Computed values

Calculations on an O atom (bonded to 2 In and 1 Ga; 3.98 Å from the defect) at an O vacancy (charge 0; the missing O was bonded to 1 In, 1 Ga and 2 Zn; nearest metals In at 1.7 Å, Ga at 1.7 Å, Zn at 2.4 Å, Zn at 2.8 Å and In at 3.6 Å) in a-InGaZnO4 with LAK on r2SCAN geometries (remark: such values missed their lab check; a learned potential made the glass) yield a ¹⁷O QCC (C_Q) of 4.31 MHz.